Within transition-state theory on HSE06-D3(BJ)//r²SCAN+rVV10 with a ωB97M-V cluster correction, the reaction BH3(g) → BH2* + H* (dissociative adsorption) at two bonded surface atoms (bare Ge and bare Ge) on Ge(110) with H termination away from the reaction site (A = 1.36 nm² per surface cell) (remark: r2SCAN+rVV10 missed its lab check on barriers) is found to have a log10 of the rate constant of crossing the barrier in s⁻¹ (from the start of the path, 300 °C) of 10.6, a log10 of the rate constant of crossing the barrier in s⁻¹ (from the start of the path, 400 °C) of 10.8 and a log10 of the rate constant of crossing the barrier in s⁻¹ (from the start of the path, 500 °C) of 11.0.
Within LAK on r²SCAN geometries, an O atom (neighbours Ga at 1.85 Å (which has 4 O), Zn at 2.04 Å (5 O), In at 2.22 Å (5 O), Zn at 2.37 Å (5 O); 3.62 Å from the defect) at an O vacancy holding one H (charge -1; as H on metal; the missing O was bonded to 3 In and 1 Zn; nearest metals Zn at 1.7 Å, In at 2.0 Å, In at 2.3 Å, In at 2.3 Å and Zn at 3.0 Å) in amorphous InGaZnO4 (remark: such values missed their lab check; a learned potential made the glass; it may ionize in a larger cell; metals trap two of the electrons, and in HSE06 such forms are almost never as stable as charge +1) is found to have a quadrupole coupling C_Q of ¹⁷O of 3.28 MHz and a field-gradient asymmetry η of 0.82.
the aqueous cleavage of the Ge-Si bond of GeH2(OH)-SiH3 (a cluster model of SiGe) by OH⁻ (3 further explicit waters, etchant at 1 mol/L, associative path) was studied in ωB97M-V/C-PCM//B3LYP-D4 (remark: this method missed its lab check; ωB97M-V's barriers for Ge and SiGe are far above those from measured etch rates), where its Gibbs energy barrier at 25 °C (largest rise from the reactants or any minimum reached first) equals 79.7 kJ/mol and its log10 of the Eyring rate per bond in s⁻¹ (25 °C, 1 mol/L of etchant) equals -1.2.
the reaction CH3NCH2* → CH3NCH* + H* on Al-terminated γ-TiAl(110) was studied in rev-vdW-DF2, where its C-H distance in the transition state (breaking bond) equals 1.67 Å, its magnitude of the transition state's imaginary frequency (rigid slab) equals 784 cm-1, its net Bader charge on the adsorbate in the transition state equals -2.10 e and its zero-point correction to the forward barrier equals -0.16 eV.
Within ωB97M-V//ωB97X-D3(BJ), the gas-phase dissociation Al(nPr)Cl2⁻ → Al(nPr)Cl + Cl⁻ (remark: not checked against measurements) is found to have a dissociation energy at 0 K of 2.30 eV.
A C atom (in C5HF6O2; bonded to H and 2 C) of reacted hexafluoroacetylacetone (enol) (split into C5HF6O2 (on Hf) and H (on O)) on amorphous HfO2 surface at a coverage of 6.7 OH per nm² (adsorption density 0.84 nm⁻²) was studied in r²SCAN ΔSCF on r²SCAN+rVV10 geometries (remark: its lab check passed, but had no case like this; one small patch, and a learned potential made the glass; other products may be lower), where its core-level C 1s binding energy (from the vacuum level of the adsorbate-free surface, calibrated to one measured line) equals 289.36 eV.
NH3/Ir(111), clean surface (molecularly adsorbed at 0.98 per nm²) was studied in r²SCAN+rVV10 (remark: this method missed its lab check), where its adsorption energy (negative if bound) equals -1.41 eV.
chain-C6 adsorbed on Ru/Si-terminated CsCl-type RuSi(110) (chain-C6: a chain of bare carbon atoms) was studied in rev-vdW-DF2, where its net Bader charge on the adsorbate equals -2.16 e, its work function change on adsorption (one adsorbate per 0.97 nm²) equals 0.18 eV and its highest harmonic wavenumber of the adsorbate equals 1820 cm-1.
a free-standing (-101) film of 8 cation layers cut from monoclinic (P21/c) ZrO2 (with 5 H2O taken up on each face per 35 Å² cell) was studied in r²SCAN+rVV10 (remark: not checked against measurements), where its surface stress along the cell's 5.23 Å edge (positive if tensile) equals 0.32 N/m, its surface stress perpendicular to the cell's 5.23 Å edge (positive if tensile) equals 1.52 N/m and its magnitude of the shear surface stress along the cell's 5.23 Å edge equals 0.00 N/m.
HCl on an unsupported h-BN monolayer (molecularly adsorbed at 0.74 per nm²) was studied in r²SCAN+rVV10, where its deformation energy of the surface equals 0.01 eV, its deformation energy of the adsorbate equals 0.01 eV, its interaction energy of the deformed adsorbate and surface equals -0.21 eV, its nonlocal dispersion term of the adsorption energy equals -0.08 eV, its zero-point energy change on adsorption equals 0.04 eV and its highest harmonic wavenumber of the adsorbate equals 2741 cm-1.
Cu diffusion via vacancies in RuTi in Pm-3m, no. 221 (Ru-substitutional, in a pair with V_Ru, rich limits at Δμ_i = 0 or zero vacancy formation energy, whichever is reached first, without other compounds) was studied in PBEsol on r²SCAN geometries (remark: the same calculation in r2SCAN missed its lab check; an upper bound; diffusion in real samples may be far faster), where its activation energy of diffusion with equilibrium vacancies (Ru-rich) equals 6.64 eV and its activation energy of diffusion with equilibrium vacancies (Ti-rich) equals 5.13 eV.
the gas-phase dissociative electron attachment e⁻ + BCl2(O2CH) → BCl2⁻ + O2CH was studied in B2GP-PLYP-D3(BJ)//ωB97X-D3(BJ) (remark: not checked against measurements), where its thermochemical threshold energy at 0 K equals 4.47 eV.